Computed values

1. a free-standing (101) film of 5 cation layers cut from non-polar orthorhombic (Pbcn) ZrO2, indexed on a 5.0 × 5.6 × 5.2 Å cell, bare: r2SCAN+rVV10 (remark: not checked against measurements; the Pbcn crystal isn't quite a minimum; it may have no barrier to the lower form; only metastable) diagonal component of the surface stress tensor along the 5.62 Å cell edge (tension positive) 2.56 N/m, tension-positive surface stress at right angles to the cell's 5.62 Å side 4.50 N/m, magnitude of the shear component of the surface stress along the 5.62 Å axis 1.85 N/m